Computed values

Within HSE06 on r²SCAN geometries, a Zn atom (bonded to 4 O; 3.60 Å from the defect) at an O vacancy holding one H (charge -1; as H on metal; the missing O was bonded to 2 Ga and 1 Zn; nearest metals Ga at 1.8 Å, Zn at 2.0 Å, Ga at 2.8 Å, Zn at 3.1 Å and Zn at 3.6 Å) in amorphous InGaZnO4 of low density (5.24 g/cm³) (remark: such values missed their lab check; a learned potential made the glass; it may ionize in a larger cell; metals trap two of the electrons, and in HSE06 such forms are almost never as stable as charge +1) is found to have a QCC C_Q for Zn-67 of 20.2 MHz.